[SCAN] Ba2CuO3 [Immm, no. 71]: near-Fermi-level density of states (DOS, window half-width ≈ 0.4 eV) = 0.121 states/eV per atom